First-principles data

## Sr2SnO2Se2 [C2/m, no. 12]
DFT (r2SCAN) results
average high-frequency dielectric constant: 5.263
n∞ (orientational average): 2.294

## LuZnPO [R-3m, no. 166], using the LaZnPO cell parameters
DFT (r2SCAN) results
remark: doubtful
average high-frequency dielectric constant: 7.930
n∞ (orientational average): 2.816

## Mg3HfZr2N6 [C2/m]
DFT (r2SCAN) results
average high-frequency dielectric constant: 7.525
n∞ (orientational average): 2.743

## Cd3PBrI2 [Pm, no. 6]
DFT (PBEsol) results
remark: doubtful
average high-frequency dielectric constant: 5.538
n∞ (orientational average): 2.353